Computed values

Formula & System & Theory & Remark & Result \\
\hline
amorphous InGaZnO$_{4}$ with a low mass density of 4.75 g cm⁻³ & O atom (bonded to 1 In, 1 Ga and 1 Zn; 2.76 Å from the defect) at an O vacancy holding two H (charge 0; as two H on metals; the missing O was bonded to 2 In, 1 Ga and 1 Zn; nearest metals In at 2.0 Å, Ga at 2.3 Å, In at 2.5 Å, Zn at 2.5 Å and Zn at 3.4 Å) & r²SCAN & not checked against measurements; a learned potential made the glass; with the core hole its sign may differ & initial-state O 1s binding energy relative to the average for oxygen in the defect-free film -0.39 eV; defect-induced initial-state shift in the O 1s binding energy of the same atom 0.03 eV \\
hydroxylated alpha-phase Al$_{2}$O$_{3}$ (0001) with 15.3 × 10¹⁴ bridging OH groups per cm² & Al atom (bonded to C and 2 Cl, and to O of the surface) of intact adsorbed AlMeCl2, θ = 0.73 nm⁻² & r2SCAN ΔSCF on r2SCAN+rVV10 geometries & its lab check passed, but had no case like this; its calibration, in a metal, may not carry over & E$_{B}$(Al 2p3/2) (adsorbate-free surface E$_{vac}$ = 0, calibrated to one experimental line) 78.69 eV \\
polar o-phase of ZrO$_{2}$ (Pca2₁) & single-domain (101) epitaxial film at -1% in-plane biaxial strain, 1 ∥ long axis, 3 ∥ polarization defined relative to the fluorite phase & GGA-PBEsol & not checked against measurements & piezoelectric stress coefficient e$_{33}$ -1.71 C/m²; piezoelectric stress coefficient e$_{31}$ -1.45 C/m²; piezoelectric stress coefficient e$_{32}$ -1.97 C/m²; piezoelectric stress coefficient e$_{15}$ -0.25 C/m²; piezoelectric stress coefficient e$_{24}$ 0.76 C/m² \\
amorphous In-Zn oxide (In:Zn = 1:3) & In atom (bonded to 5 O; 3.67 Å from the defect) at an O vacancy (charge +2; the missing O was bonded to 1 In and 3 Zn; nearest metals Zn at 2.0 Å, Zn at 2.3 Å, In at 2.6 Å, Zn at 2.7 Å and Zn at 3.3 Å) & HSE06 on r2SCAN geometries & such values missed their lab check, which had only other elements; a learned potential made the glass & C_Q(¹¹⁵In) 228 MHz \\